Computed values

Co4NiPt3B4 (Amm2) was studied in PET-OMat-S (machine-learned potential) (remark: doubtful: the cell and its end members may not have kept one structure), where its mixing enthalpy with respect to Fmmm CoNiB and Fmmm CoPtB equals -19.82 meV atom⁻¹.